{"formula": "SiAsS", "sg": "P-1, triclinic", "case": "uniaxial ε_[100] = +2.4%, ε⊥ = 0", "xc": "PET-MAD-S 1.6+D3(BJ) (machine-learned potential)", "ΔE vs. the undeformed cell [meV/atom]": 1.494, "stress along the uniaxial loading direction (positive for tension) [GPa]": 0.872}
{"formula": "ordered Mg0.25Hg0.75Te", "sg": "P-43m, cubic", "xc": "LAK", "volume per atom [Å^3/atom]": 37.1}
{"formula": "Ge5C", "sg": "P-6m2, hexagonal", "case": "constrained to the Si5C lattice", "xc": "r2SCAN meta-GGA", "mean distance to the closest neighbouring atom [Å]": 2.143, "mean radius of the first coordination shell around the germanium site [Å]": 2.242}
{"formula": "KAlSbH", "sg": "R3m", "xc": "PET-MAD-S 1.6 (machine-learned potential)", "bulk elastic modulus [GPa]": 28}
{"formula": "NbOsAs", "sg": "F-43m", "xc": "RPA@r2SCAN", "formation enthalpy [eV per atom]": -0.34}
{"formula": "α-NaFeO2-type SrHfN2", "sg": "R-3m, rhombohedral", "xc": "PBEsol on HSE06 bands + spin-orbit coupling", "remark": "doubtful", "hole mobility within the (001) plane at 300 K [cm²/Vs]": 183.8, "c-axis μp at 300 K [cm²/Vs]": 79.36, "average hole mobility in the strained plane at 300 K [cm²/Vs]": 183.8, "hole drift mobility perpendicular to the plane of strain (T = 300 K) [cm²/Vs]": 79.36}
{"formula": "MgPtCuTl", "sg": "F-43m", "xc": "MS2", "remark": "doubtful: it includes the strain energy of another functional's geometry", "formation enthalpy [eV per atom]": -0.20}
{"formula": "ordered Hf0.5Ti0.5Te2", "sg": "I-4m2, tetragonal", "xc": "PBEsol+DMFT", "largest screened d-shell local moment in the paramagnetic phase [μB]": 0.151, "largest instantaneous d-electron local moment [μB]": 1.565, "quasiparticle mass enhancement": 1.112}